First-principles data

Crystal	Space group	System	Functional	Result
Ca2MgPd3Sb4	P-4m2, tetragonal	Sc substituting for Ca (ScCa), 1 out of 8	SG4	density of electronic states g(E) within roughly 0.4 eV on either side of the Fermi level 0.350 states/eV per atom
Li4BaAs2(11-20)	R-3m, rhombohedral	11.1 Å slab	LAK	electron affinity (EA) 2.42 eV